We ran r2SCAN meta-GGA on a (103)-oriented surface of FeMoTa4 [#123] and found that its work function is 4.7 eV. When a (101)-oriented surface of RuNbB [#51] is calculated with r2SCAN meta-GGA, the work function is 3.9 eV.